First-principles data

Ti2RhNiSb2(11-20) surface (space group R3m) (8.4 Å slab) was studied in DFT (LDA), where its calculated Eg equals 0.0 eV.

Within DFT-r2SCAN, LaPt2B2C(100) surface (space group I4/mmm) (3.8 Å slab) is found to have a surface energy of 1.7 J/m².

Within r2SCAN+D3(BJ)-ATM, RuRh5Al6(001) surface (space group Immm) (6.3 Å slab) is found to have a calculated Eg of 0.0 eV.

Within MS0, a neutral magnesium vacancy defect (VMg) in MgCoF5 (space group C2/c) (supercell of 28 atoms) (remark: not the ground state; doubtful: the moment doesn't fit the electron count, so bands are partly filled on this k-mesh) is found to have a total spin moment per cell of 15.15 μB and a max. atomic spin moment ms of 3.294 μB.

ZnSnO3(010) surface (space group Pnc2) (15.6 Å slab) was studied in DFT-HSE06, where its E_vac − E_CBM equals 4.3 eV.

Within DFT-HSE06, a silicon atom occupying an arsenic lattice site (SiAs) in Zr6FeAs2 (space group P31m) (on 1 of 6 sublattice sites) is found to have a density of states N(E) averaged over approximately EF ± 0.4 eV of 0.688 states/eV per atom.

MoIr5RhGa (space group Pmmm) was studied in PET-MAD-S 1.6 (machine-learned potential), where its B0 equals 268 GPa.

MnSbSe2Br (space group Pnma) was studied in DFT-HSE06 (remark: not the ground state), where its calculated Eg equals 1.7 eV.

VW3 (space group Fm-3m) was studied in DFT-PBEsol, where its atomic volume equals 15 Å³ per atom.

LaLuGa2O6 (space group R32) was studied in DFT-PBEsol, where its atomic volume equals 11 Å³ per atom.

WSSe (space group Pnnm) was studied in DFT (LDA) (remark: doubtful: it includes the strain energy of another functional's geometry), where its E_f equals -0.8 eV per atom.

The (10-10) surface of Sc4Au3Sn (space group R-3m) (6.9 Å film) was studied in DFT-r2SCAN, where its calculated Eg equals 0.0 eV.

Within DFT-HSE06, Pt2Te(10-11) surface (space group P63/mmc) (12.6 Å slab) is found to have a calculated Eg of 0.0 eV.

Within r2SCAN+rVV10, TiMnS4 (space group C2/m) is found to have a lattice constant a of 12.80 angstrom, a b of 3.377 angstrom, a c-axis length of 5.812 angstrom, a D_calc of 3.409 g/cm³, an average nearest-neighbor distance ⟨dNN⟩ of 2.361 angstrom and an average nearest-neighbor distance around Ti (CN = 6) of 2.412 angstrom.

Within DFT-PBEsol, the (110) surface of Cs4KAu5 (space group P4/mmm) (8.8 Å film) is found to have an E_vac − E_CBM of 2.7 eV.

Within WC, Sc6MoAs2 (space group P-62m) (remark: doubtful: it includes the strain energy of another functional's geometry) is found to have an E_f of -0.7 eV per atom.

A (010)-oriented film of Y2IrGe (about 8 Å thick, orientation given in the ordered crystal's axes, with nickel in place of the outermost iridium) was studied in DFT-PBEsol, where its density of states N(E) averaged over approximately EF ± 0.2 eV equals 0.664 states/eV per atom.

A (101)-oriented film of Ca2LaAu2 (≈8-Å-thick layer, indices in the ordered crystal's lattice basis) was studied in DFT-r2SCAN, where its density of states N(E) averaged over approximately EF ± 0.2 eV equals 0.818 states/eV per atom.

CaNiO3(100) surface (space group I4/mcm) (5.0 Å slab) was studied in DFT-HSE06, where its valence band maximum below the vacuum level equals 6.1 eV.

A (111) film of Fr2PtI6 (about 13 Å thick (on the ordered crystal's own axes), with Rb for the outermost Fr) was studied in DFT-HSE06, where its calculated Eg equals 1.6 eV.

AuRhGeS4 (space group Imma) was studied in MACE-MPA-0 (machine-learned potential), where its atomic volume equals 19 Å³ per atom.

TiMoCN (space group P63mc) was studied in DFT-PBEsol, where its density of states N(E) averaged over approximately EF ± 0.4 eV equals 0.617 states/eV per atom, its electron spin polarization in an energy window around EF equals 4.30 % and its max. atomic spin moment ms equals 0.363 μB.

An antimony atom occupying a calcium lattice site (SbCa) in CaB4O7 (space group Pmn21) (on 1 of 4 sublattice sites) was studied in DFT-r2SCAN, where its total spin moment per cell equals 1 μB and its max. atomic spin moment ms equals 0.268 μB.

Neutral antisite scandium on the palladium sublattice (ScPd) (13-fold site) in ScPd6Sn2 (space group P-62m) (supercell of 27 atoms) was studied in HISS, where its density of states N(E) averaged over approximately EF ± 0.4 eV equals 0.229 states/eV per atom.